Computed values

crystal; symmetry; case; functional; remark; solute-induced change in volume ΔV per atom of palladium, referenced to the pure matrix [Å³]
copper; #225; ordered substitutional alloy with Pd occupying 1/16 of the Cu sites, neutral Cu15Pd cell, space group Im-3m; r2SCAN; good to about 1 Å³; 4.0